compound & symmetry & system & theory & result & expt. \\
\hline
cubic AlNiTiLi & #216 & - & DFT-r2SCAN & density 4.55 g/cm³; energy above competing phases -46 meV/atom; cohesive energy 4.11 eV/atom & - \\
tetragonal V₄LiO₈ & #119 & - & r2SCAN+U & density 4.00 g/cm³; energy above competing phases 91 meV/atom & - \\
hexagonal Sc₂O₂S & #194 & - & DFT-r2SCAN & density 3.78 g/cm³; energy above competing phases -34 meV/atom; cohesive energy 6.68 eV/atom & - \\
RaThBr6 & C2/m & - & r2SCAN+rVV10 & density 5.75 g/cm³; energy above competing phases 33 meV/atom; cohesive energy 4.26 eV/atom & - \\
monoclinic CdTl₂F₄ & #12 & - & DFT-r2SCAN & density 7.34 g/cm³; cohesive energy 3.37 eV/atom & - \\
Cs3NaPb4 & Pmmn & - & DFT-r2SCAN & density 5.31 g/cm³; cohesive energy 2.16 eV/atom & - \\
AgNiMoF6 & R3 & - & r2SCAN+U & density 4.99 g/cm³; energy above competing phases 42 meV/atom & - \\
cubic MoC & Fm-3m & - & DFT-r2SCAN & density 8.65 g/cm³; cohesive energy 6.46 eV/atom; states at Fermi level 0.58 per eV per atom & density = 9.15 g/cm³ (fcc) \\
Er2TiIr2Si3 & Cmcm & - & DFT-r2SCAN & density 10.60 g/cm³; states at Fermi level 0.643 per eV per atom & - \\
orthorhombic NiCo₂Sc₃C₃ & #66 & nonmagnetic calculation & DFT-r2SCAN & density 5.00 g/cm³; cohesive energy 5.83 eV/atom; states at Fermi level 0.64 per eV per atom & - \\
LuZn5 & P6/mmm & - & DFT-r2SCAN & density 8.64 g/cm³; energy above competing phases 7 meV/atom; cohesive energy 2.24 eV/atom; states at Fermi level 0.28 per eV per atom & - \\
ilmenite TiFeO₃ & #148 & - & DFT-PBE & density 4.80 g/cm³; energy above competing phases 72 meV/atom; cohesive energy 6.11 eV/atom; states at Fermi level 0.48 per eV per atom & density = 4.788 g/cm³ (ilmenite, 298 K, X-ray diffraction) \\